First-principles data

[PBEsol] Al in Fm-3m, cubic, silver impurity atom on the (111) facet, substitutional Ag in the topmost Al layer at the base of a close-packed step (type B, triangular microfacet), Ag–Ag spacing 8.5 Å along the step, unreconstructed vicinal (332) with 13.1 Å terraces (remark: converged only to about 0.04 eV): work function change relative to the clean surface = -0.02 eV
[r²SCAN+rVV10] SrZrO₃ in the perovskite structure with 1 H_i and 1 Zr-site Y per 8 f.u., minimum-energy configuration among those sampled, fully optimized, P1 symmetry, a ≤ b ≤ c in pseudocubic notation (remark: not checked against measurements): unit cell parameter a = 4.096 Å, length of lattice vector b = 4.123 Å, c-axis length = 4.156 Å, unit-cell volume per formula unit (V/Z) = 70.19 Å^3, avg. ∠M–X–M (X = anion linking MX₆ octahedra) = 153.7 deg, largest absolute difference between a cell angle and 90° = 0.6 deg
[DD-PBE0 on HSE06 geometries] zinc blende BN, Zn atom occupying a B lattice site, charge +1, spin 1, about C3v symmetry, nucleus: Zn with 4 N at 1.79 to 1.83 Å, part of the defect, 1.83 Å from the atom with the most spin (remark: the isotropic part lacks core polarization): isotropic hyperfine coupling constant of ⁶⁷Zn = -45.0 MHz, ⁶⁷Zn anisotropic hyperfine constant b (A∥ = a + 2b) = -6.89 MHz
[transition-state theory on PBEsol with r²SCAN+rVV10's prefactor] a single Zn adatom on bare GaAs(110) (remark: the same calculation in r2SCAN+rVV10 missed its lab check on barriers): k_hop,2 per path, second-easiest direction (T = 25 °C) = 0.90 s⁻¹, k_hop,2 per path, second-easiest direction (T = 100 °C) = 460 s⁻¹, k_hop,2 per path, second-easiest direction (T = 250 °C) = 560000 s⁻¹, k_hop,2 per path, second-easiest direction (T = 400 °C) = 2.9e+07 s⁻¹
[ωB97M-V without VV10//ωB97X-D3(BJ)] gaseous Te(tBu)Cl, name: (tert-butyl)chlorotellurium: permanent dipole moment (PDM) = 2.79 D
[HSE06] V_O + N near the interface of amorphous SiO₂ on beta-Ga₂O₃(-201), 1.0 Å into β-Ga₂O₃ from interface 1 (remark: one site in one model; includes a wider rearrangement of the stack; not checked against measurements): energy released on binding a free N atom, with the defect in charge state +2 both before and after = 1.74 eV, energy released on binding a free N atom, with the defect in charge state +1 both before and after = 3.90 eV
[ωB97M-V//r²SCAN+rVV10] Si₀.₅Ge₀.₅(100)-2×1 capped with one F per dimer atom, etch step (*Si)SiF3 + F2(g) → *SiF + SiF4(g) (F2 breaking the last Si-Si back bond; once the site has reacted with 2 F2), initial bonded neighbors of one Si at the site: F 1.56 Å, F 1.59 Å, F 1.60 Å, Si 2.34 Å, 1.22 nm² slab cell (remark: not checked against measurements; one random arrangement of the alloy): adsorption energy of the reactant in the initial state, negative when bound = -0.15 eV
[DD-PBE0 on HSE06 geometries] GaN, complex of an O atom occupying a N lattice site and a Fe atom occupying a Ga lattice site (ON–FeGa), charge 0, spin 2, about Cs symmetry, nucleus: Ga with 4 N at 1.91 to 1.96 Å, 3.2 Å from the atom with the most spin, mean of 2 alike (remark: the isotropic part lacks core polarization): gallium-69 contact hyperfine constant = 8.97 MHz, axial hyperfine coupling constant b of ⁶⁹Ga (with A∥ = a + 2b) = 0.71 MHz